Simulation summary

## 1T-palladium diselenide, under an applied pressure of 1 GPa
vdW-DF-C09 results
density of states within about 0.2 eV of the Fermi energy: 0.427 states/eV per atom
average vF: 5.814 10⁵ m/s

## Nb2W3Mo4 in P-3m1, -0.5% (0001) biaxial strain
DFT (r2SCAN) results
density of states within about 0.2 eV of the Fermi energy: 0.431 states/eV per atom
strain energy Es: 1.059 meV/atom
average in-plane normal stress (+ tensile, − compressive): -2.018 GPa

## Zr4NiSi in I422
DFT-PBEsol results
C33: 118.2 GPa
C44: 45.06 GPa
Drude plasma energy ħω_p averaged over directions: 2.900 eV
basal-plane Drude plasma energy ħω_p: 2.582 eV
ħω_p,c: 3.451 eV
orientation-averaged ρλ product: 13.99 10⁻¹⁶ Ω m²

## NbS2 (niobium disulfide) in R-3m, under an applied pressure of 1.5 GPa
HSE06+D3(BJ) results
frequency of the lowest Γ-point optical mode (negative values denote imaginary frequencies): 242.4 cm⁻¹

## Li2PdF3Cl in Amm2
PET-MAD-S 1.6 (machine-learned potential) results
formation energy from the elements: -2.07 eV atom⁻¹

## SrGa2O4 (strontium gallate) in P2_1
DFT (r2SCAN) results
ε(0): 9.5
experiment: SrGa2O4 (phase not stated): static permittivity 9.2 (ceramic, at microwave frequency, sintered at 1275 C)

## WMoSi2 in P2_1/m
DFT-PBEsol results
remark: doubtful
λ: 0.101
mean free path of electrons at room temperature: 27.10 nm

## SrSb3 in C2/m
SevenNet-l3i5 (machine-learned potential) results
volume per atom: 34.3 A^3/atom